Calculated properties

| Crystal | Space group | Method | Remark | ω_max(Γ) [cm⁻¹] |
|---|---|---|---|---|
| LaGeNO2 | I2_12_12_1 | SevenNet-l3i5 (machine-learned potential) | without LO-TO splitting | 796 |